HSE06 on r2SCAN geometries gives O_C at the 90° Shockley partial in C (Fd-3m) (Burgers vector 1/6⟨112⟩, line along ⟨110⟩, glide plane (111), core structure: glide set, with the double-period reconstruction, one defect per 10.1 Å of line) (remark: the same calculation in r2SCAN missed its lab check in Si) a binding energy to the dislocation (positive if they attract, Fermi level 0.01 eV above the valence band) of 2.06 eV and a binding energy to the dislocation (positive if they attract, Fermi level 4.81 eV above the valence band) of 4.21 eV.

RPBE on r2SCAN+rVV10 geometries gives a lone Pt adatom on suspended monolayer graphene with a Stone-Wales defect (remark: not checked against measurements; assumes that the spin changes freely) a barrier to pass through the sheet from where it lands of 4.14 eV.

DD-RSH-CAM predicts that Rh on Zr's site in monoclinic ZrO2 (P21/c) (remark: a further charge may be stable) has a lowest stable charge of -3 e.

r2SCAN predicts that an extra Sb atom in organosilicate glass (SiCOH) with CH2 as a quarter of its bridges (charge 0, mean over cells) (remark: not checked against measurements; the glass is a bond-switching model; a lower path may be missing; an electronic state is unsure) has a barrier to migrate 10 Å from its lowest site of 2.05 eV.